Calculated properties

SiO2 on (111) silicon, Si dangling bond (backed by three Si, a centre of the Pb family) near the interface, interface 1, 1.1 Å on the Si side, Fermi level at the Si valence-band top, referenced to H2 molecules by HISS (remark: one site in one model; not checked against measurements) => formation energy from the H-passivated site (charge +1) 0.93 eV, formation energy from the H-passivated site (charge 0) 1.17 eV, formation energy from the H-passivated site (charge -1) 2.58 eV